- amorphous SiO2 with 4.1 OH per nm², carrying the product of O-H* + Mo(C6H6)2 → O-Mo(C6H6)(C6H6·H)*, reaction Mo(C6H6)(C6H6·H)* + H2 → MoH(C6H6)* + C6H6·H2, slab cell with a surface area of 1.45 nm²: r2SCAN+rVV10 (remark: not checked against measurements; one patch of a glass that a learned potential made; the precursor's own reaction is doubtful; the slab has a lower form) reaction energy with the products still adsorbed, referenced to the separated reactants 0.19 eV, overall energy change of reaction from isolated reactants to isolated products 1.67 eV, product desorption energy 1.48 eV
- gas-phase reaction Hf(CH3O)(MeCp)2(CH3) + SiH(NH2)3 → HfH(CH3O)(MeCp)2 + Si(CH3)(NH2)3, second reactant: a molecular model of a hydride on nitride; surface modeled: silicon nitride: transition-state theory with Eckart tunneling on ωB97M-V//ωB97X-D3(BJ) (remark: not checked against measurements) log10 of the bimolecular rate constant in cm³/(molecule·s) at 100 °C (high-pressure limit) -30.3, log10 of the bimolecular rate constant in cm³/(molecule·s) at 200 °C (high-pressure limit) -27.5, log10 of the bimolecular rate constant in cm³/(molecule·s) at 300 °C (high-pressure limit) -25.7, log10 of the bimolecular rate constant in cm³/(molecule·s) at 400 °C (high-pressure limit) -24.4
- CH2NH adsorbed on the Al/Co-terminated CoAl(110) surface: rev-vdW-DF2 ΔE_ZPE,ads 0.03 eV, Bader charge on the adsorbate (net) -0.92 e, adsorption-induced work function shift Δφ for a surface area of 0.91 nm² per adsorbate -0.68 eV, highest harmonic vibrational frequency of the adsorbate 3360 cm^-1
- tetragonal (P42/nmc) Hf0.5Zr0.5O2 with Gd on 12.5% of the cation sites and Ta on 12.5% of the cation sites, stress-free, one quasi-random Hf12Zr12Gd4Ta4O64 cell: PBEsol (remark: the same calculation in r2SCAN+rVV10 missed its lab check) relative energy (polar Pca2_1 phase = 0) -3.4 meV per formula unit
- the reaction RhCl(CO)2* + Si* → Rh(CO)2* + SiCl* on Si-terminated MnP-type RhSi(011) (axes b < a < c): harmonic transition-state theory on rev-vdW-DF2 (remark: this method missed its lab check on barriers) log10 of the forward rate constant in site⁻¹ s⁻¹ at 200 °C and unit coverages 5.1, log10 of the forward rate constant in site⁻¹ s⁻¹ at 300 °C and unit coverages 6.6, log10 of the forward rate constant in site⁻¹ s⁻¹ at 400 °C and unit coverages 7.7, log₁₀(k_−1/s⁻¹), reverse step, per site with θ = 1 for each reacting adsorbate, T = 300 °C 3.0
- InGaZnO4 in P2/m, complex formed by a gallium-site vacancy and a silicon dopant on a gallium site, Ga and Zn ordered in rows, charge -1, spin 1/2, about C1 symmetry, nucleus: O with 1 Ga at 1.89 Å and 1 Zn at 2.00 Å, with the most spin: PBEsol on HSE06 geometries (remark: this charge is never the stable one) ¹⁷O A_iso -20.5 MHz, oxygen-17 anisotropic hyperfine constant b, defined by A∥ = a + 2b -74.0 MHz, C_Q(¹⁷O) -7.06 MHz, integrated spin magnetization in the atom's Voronoi volume 0.495 electrons
- CHCCHCHCCH on Ru(10-11): RPBE//rev-vdW-DF2 (remark: the same calculation in rev-vdW-DF2 missed its lab check) energy of adsorption (negative = exothermic) -4.90 eV, formation energy relative to CH4(g) and H2(g) 6.88 eV
- Mo (110), bare, reaction Ru(EtCp)2 → Ru(EtCp)* + EtCp* (Ru(EtCp)2 = bis(ethylcyclopentadienyl)ruthenium) at a full inhibitor layer of bis(dimethylamino)dimethylsilane (bound by SiMe2(NMe2)2 → SiC6H17N2* + ½ H2; 2.0 per nm²), 1.54 nm² supercell, gas pressure 10 Pa: transition-state theory on r2SCAN+rVV10 (remark: not checked against measurements; from a constrained structure, not a true saddle; the inhibitors move aside, over an unknown barrier; with estimated vibrations) log₁₀ of the Arrhenius prefactor for the surface reaction starting from the adsorbed state, in s⁻¹, at 250 °C 12.9, common logarithm of the forward reaction rate coefficient (per second, from the adsorbed state) at 250 °C 2.3
- zinc blende GaP in F-43m, sulfur dopant on a phosphorus site, +1 charge state, 1 × 10²⁰ defects per cm³, excluding phonon scattering by free carriers: PBEsol (partly with r2SCAN force constants) + T-matrix and Boltzmann transport (remark: the same calculation in r2SCAN missed its lab check on dopants that give free carriers; the defect's scattering is probably a little low) κ_L reduction at 300 K 21 %, excess thermal resistivity at 300 K 2.7 m K/kW
- an O vacancy in a stack of amorphous SiO2 between W(110) electrodes with 1.8 more O per nm², 3.8 Å from the electrode's outer plane at interface 2, in the amorphous SiO2, at a site bonded to 2 Si, 8.8×10¹³ per cm²: r2SCAN (remark: one site in one model; includes a wider rearrangement of the stack; only its sign was checked against measurements) ΔΦ_B,n (> 0 when the effective work function increases) -0.01 eV
- Pca2₁ HfO2 with 6.25% Sm on cation sites, compensated by vacancies on 1.56% of O sites, fully relaxed, one Hf30Sm2O63 SQS, uniform shift-across (SA) switching path through Pbcm, O passing through the cation planes: LDA (remark: the same calculation in r2SCAN+rVV10 missed its lab check; real films switch at far lower fields) intrinsic E_c from the steepest slope of the path (forward) 18.8 MV/cm, intrinsic E_c from the steepest slope of the path (backward) 18.6 MV/cm
- unsupported 6-cation-layer ZrO2 (010) slab cleaved from the monoclinic P21/c phase, O adatoms bound as peroxide, 1 per 27 Å² on each surface: HSE06 on r2SCAN+rVV10 geometries (remark: not checked against measurements; the k-mesh can miss a band edge) energy from the valence band maximum to the vacuum level (average of both surfaces) 8.83 eV, E_vac − E_CBM averaged over both faces 3.79 eV, calculated bandgap (counting any surface states) 5.05 eV
- CaSn in Cmcm, crystal structure from r2SCAN, cell edges c, a, b in order of increasing length: r2SCAN + spin-orbit coupling + Boltzmann transport with a constant mean free path (remark: not checked against measurements) transverse ordinary magnetoresistance Δρ/ρ_0 (three-axis mean, B × mean free path = 100 T·nm) 0.97 %, transverse ordinary magnetoresistance Δρ/ρ_0 (three-axis mean, B × mean free path = 1000 T·nm) 30 %, orbital LMR at B × MFP = 100 T nm (mean of three axes) 0.13 %, orbital LMR at B × MFP = 1000 T nm (mean of three axes) 3.5 %
- bare Cu(111), C atom (bonded to 3 C, and to Cu of the surface) of intact adsorbed benzaldehyde, coverage 1.14 per nm²: r2SCAN+rVV10 shortest C–C bond length 1.43 Å, length of the longest carbon–carbon bond 1.44 Å, adsorbate–surface C–Cu bond length 2.17 Å, height h above the top non-H atom of the adsorbate-free slab 2.2 Å
- the gas-phase dissociative electron attachment e⁻ + W(tBu)F5 → WF5 + tBu⁻: B2GP-PLYP-D3(BJ)//ωB97X-D3(BJ) (remark: not checked against measurements) thermochemical threshold E_th(0 K) 2.02 eV
- gas-phase reaction BBr3 + NH3 → BBr2(NH2) + HBr: PBE0-D3(BJ) (remark: not checked against measurements) molar enthalpy of reaction, Δ_rH_m, at 298 K -64.1 kJ mol⁻¹, ΔS_rxn at 298 K and 1 bar -1 J/(mol K)